First-principles data

r²SCAN run on PtLu [Pnma] finished: interband part of Im ε(ω) at a photon energy of 3 eV = 14, interband part of Im ε(ω) at a photon energy of 5 eV = 8.7
r2SCAN+rVV10 run on PtSr2 [C2/m] finished: interband part of Im ε(ω) at a photon energy of 0.5 eV = 42, interband part of Im ε(ω) at a photon energy of 0.75 eV = 32, interband part of Im ε(ω) at a photon energy of 1 eV = 24, interband part of Im ε(ω) at a photon energy of 1.25 eV = 17, interband part of Im ε(ω) at a photon energy of 1.5 eV = 13, interband part of Im ε(ω) at a photon energy of 2 eV = 7.7
r²SCAN run on Ga3Ir2Ba3 [Cmcm] finished: interband part of Im ε(ω) at a photon energy of 0.5 eV = 71, interband part of Im ε(ω) at a photon energy of 0.75 eV = 44, interband part of Im ε(ω) at a photon energy of 1 eV = 24, interband part of Im ε(ω) at a photon energy of 1.25 eV = 19, interband part of Im ε(ω) at a photon energy of 1.5 eV = 20, interband part of Im ε(ω) at a photon energy of 2 eV = 17
r²SCAN run on YMnNi2 [R-3m] finished: interband part of Im ε(ω) at a photon energy of 0.5 eV = 70, interband part of Im ε(ω) at a photon energy of 0.75 eV = 44, interband part of Im ε(ω) at a photon energy of 1 eV = 33, interband part of Im ε(ω) at a photon energy of 1.25 eV = 29, interband part of Im ε(ω) at a photon energy of 1.5 eV = 26, interband part of Im ε(ω) at a photon energy of 2 eV = 21
r2SCAN+rVV10 run on La5As4Te [Immm] finished: interband part of Im ε(ω) at a photon energy of 3 eV = 8.2, interband part of Im ε(ω) at a photon energy of 5 eV = 8.4
r²SCAN run on ordered PdSn0.5Ge0.5 [Pmc2_1] finished: interband part of Im ε(ω) at a photon energy of 3 eV = 12, interband part of Im ε(ω) at a photon energy of 5 eV = 8.4
r²SCAN run on Pt4RhNb [Cmmm] finished: interband part of Im ε(ω) at a photon energy of 0.5 eV = 104, interband part of Im ε(ω) at a photon energy of 0.75 eV = 55, interband part of Im ε(ω) at a photon energy of 1 eV = 39, interband part of Im ε(ω) at a photon energy of 1.25 eV = 37, interband part of Im ε(ω) at a photon energy of 1.5 eV = 44, interband part of Im ε(ω) at a photon energy of 2 eV = 36
r²SCAN run on Zn6Pt5Pd [P2/m] finished: interband part of Im ε(ω) at a photon energy of 3 eV = 10, interband part of Im ε(ω) at a photon energy of 5 eV = 6.7
r²SCAN run on Ni4MgB4 [P4_2/n] finished: interband part of Im ε(ω) at a photon energy of 3 eV = 9.6, interband part of Im ε(ω) at a photon energy of 5 eV = 7.7
r²SCAN run on AlAg4 [P2_13] finished: interband part of Im ε(ω) at a photon energy of 3 eV = 7.5, interband part of Im ε(ω) at a photon energy of 5 eV = 3.6
r²SCAN run on Sr2Ir3Ge [R-3m] finished: interband part of Im ε(ω) at a photon energy of 0.5 eV = 67, interband part of Im ε(ω) at a photon energy of 0.75 eV = 71, interband part of Im ε(ω) at a photon energy of 1 eV = 50, interband part of Im ε(ω) at a photon energy of 1.25 eV = 37, interband part of Im ε(ω) at a photon energy of 1.5 eV = 32, interband part of Im ε(ω) at a photon energy of 2 eV = 22
r2SCAN+rVV10 run on Ir2La4Br [R-3m] finished: interband part of Im ε(ω) at a photon energy of 3 eV = 9.0, interband part of Im ε(ω) at a photon energy of 5 eV = 7.7
r2SCAN+rVV10 run on SnLa4SbTe2 [P2/m] finished: interband part of Im ε(ω) at a photon energy of 0.5 eV = 1.5, interband part of Im ε(ω) at a photon energy of 0.75 eV = 1.4, interband part of Im ε(ω) at a photon energy of 1 eV = 4.2, interband part of Im ε(ω) at a photon energy of 1.25 eV = 8.1, interband part of Im ε(ω) at a photon energy of 1.5 eV = 8.3, interband part of Im ε(ω) at a photon energy of 2 eV = 8.0
r²SCAN run on InZn4Ba2Ge3 [P-4m2] finished: interband part of Im ε(ω) at a photon energy of 3 eV = 20, interband part of Im ε(ω) at a photon energy of 5 eV = 6.0
r²SCAN run on Ga4Ir3RuY2 [P-4m2] finished: interband part of Im ε(ω) at a photon energy of 3 eV = 12, interband part of Im ε(ω) at a photon energy of 5 eV = 7.5
r²SCAN run on Ga3RuZr2 [P6_3/mmc] finished: interband part of Im ε(ω) at a photon energy of 3 eV = 17, interband part of Im ε(ω) at a photon energy of 5 eV = 12
r²SCAN run on Zn9Ni6YCa2 [P6/mmm] finished: interband part of Im ε(ω) at a photon energy of 0.5 eV = 81, interband part of Im ε(ω) at a photon energy of 0.75 eV = 47, interband part of Im ε(ω) at a photon energy of 1 eV = 33, interband part of Im ε(ω) at a photon energy of 1.25 eV = 22, interband part of Im ε(ω) at a photon energy of 1.5 eV = 17, interband part of Im ε(ω) at a photon energy of 2 eV = 15
r2SCAN+rVV10 run on Ba2AlS4 [P21/m] finished: interband part of Im ε(ω) at a photon energy of 0.5 eV = 0.03, interband part of Im ε(ω) at a photon energy of 0.75 eV = 0.90, interband part of Im ε(ω) at a photon energy of 1 eV = 0.97, interband part of Im ε(ω) at a photon energy of 1.25 eV = 0.75, interband part of Im ε(ω) at a photon energy of 1.5 eV = 0.57, interband part of Im ε(ω) at a photon energy of 2 eV = 0.25
r²SCAN run on AlZn5Ag [C2/c] finished: interband part of Im ε(ω) at a photon energy of 3 eV = 14, interband part of Im ε(ω) at a photon energy of 5 eV = 2.3
r²SCAN run on YMg11 [I41/amd] finished: interband part of Im ε(ω) at a photon energy of 0.5 eV = 123, interband part of Im ε(ω) at a photon energy of 0.75 eV = 87, interband part of Im ε(ω) at a photon energy of 1 eV = 84, interband part of Im ε(ω) at a photon energy of 1.25 eV = 62, interband part of Im ε(ω) at a photon energy of 1.5 eV = 42, interband part of Im ε(ω) at a photon energy of 2 eV = 19
r²SCAN run on GaZn5 [P-62m] finished: interband part of Im ε(ω) at a photon energy of 3 eV = 14, interband part of Im ε(ω) at a photon energy of 5 eV = 1.8
r²SCAN run on SrAg6Ge2 [P4/mmm] finished: interband part of Im ε(ω) at a photon energy of 0.5 eV = 37, interband part of Im ε(ω) at a photon energy of 0.75 eV = 35, interband part of Im ε(ω) at a photon energy of 1 eV = 31, interband part of Im ε(ω) at a photon energy of 1.25 eV = 24, interband part of Im ε(ω) at a photon energy of 1.5 eV = 19, interband part of Im ε(ω) at a photon energy of 2 eV = 14
r²SCAN run on TaRuRhAl [F-43m] finished: interband part of Im ε(ω) at a photon energy of 3 eV = 21, interband part of Im ε(ω) at a photon energy of 5 eV = 12
r²SCAN run on Y2Ru2Zn [Immm] finished: interband part of Im ε(ω) at a photon energy of 3 eV = 16, interband part of Im ε(ω) at a photon energy of 5 eV = 6.4
r²SCAN run on Zn5Ag4Rh [P4/mmm] finished: interband part of Im ε(ω) at a photon energy of 0.5 eV = 75, interband part of Im ε(ω) at a photon energy of 0.75 eV = 48, interband part of Im ε(ω) at a photon energy of 1 eV = 32, interband part of Im ε(ω) at a photon energy of 1.25 eV = 19, interband part of Im ε(ω) at a photon energy of 1.5 eV = 14, interband part of Im ε(ω) at a photon energy of 2 eV = 7.5
r²SCAN run on SrPt3Si2 [P63/mmc] finished: interband part of Im ε(ω) at a photon energy of 0.5 eV = 41, interband part of Im ε(ω) at a photon energy of 0.75 eV = 38, interband part of Im ε(ω) at a photon energy of 1 eV = 18, interband part of Im ε(ω) at a photon energy of 1.25 eV = 14, interband part of Im ε(ω) at a photon energy of 1.5 eV = 13, interband part of Im ε(ω) at a photon energy of 2 eV = 8.5
r²SCAN run on MnNp2N3 [Immm] finished: interband part of Im ε(ω) at a photon energy of 0.5 eV = 25, interband part of Im ε(ω) at a photon energy of 0.75 eV = 17, interband part of Im ε(ω) at a photon energy of 1 eV = 16, interband part of Im ε(ω) at a photon energy of 1.25 eV = 16, interband part of Im ε(ω) at a photon energy of 1.5 eV = 15, interband part of Im ε(ω) at a photon energy of 2 eV = 9.7
r²SCAN run on Ba2Ru2Si2C [C2/m] finished: interband part of Im ε(ω) at a photon energy of 0.5 eV = 15, interband part of Im ε(ω) at a photon energy of 0.75 eV = 19, interband part of Im ε(ω) at a photon energy of 1 eV = 15, interband part of Im ε(ω) at a photon energy of 1.25 eV = 11, interband part of Im ε(ω) at a photon energy of 1.5 eV = 12, interband part of Im ε(ω) at a photon energy of 2 eV = 11
r²SCAN run on GaPt8Sr3 [R3m] finished: interband part of Im ε(ω) at a photon energy of 3 eV = 14, interband part of Im ε(ω) at a photon energy of 5 eV = 6.3
r²SCAN run on SnNiCe [Pnma] finished: interband part of Im ε(ω) at a photon energy of 0.5 eV = 34, interband part of Im ε(ω) at a photon energy of 0.75 eV = 25, interband part of Im ε(ω) at a photon energy of 1 eV = 27, interband part of Im ε(ω) at a photon energy of 1.25 eV = 23, interband part of Im ε(ω) at a photon energy of 1.5 eV = 20, interband part of Im ε(ω) at a photon energy of 2 eV = 19
r²SCAN run on Au2AgSc3 [P4/mmm] finished: interband part of Im ε(ω) at a photon energy of 3 eV = 7.7, interband part of Im ε(ω) at a photon energy of 5 eV = 6.6
r²SCAN run on Al7RhLa2 [P-4m2] finished: interband part of Im ε(ω) at a photon energy of 3 eV = 14, interband part of Im ε(ω) at a photon energy of 5 eV = 7.6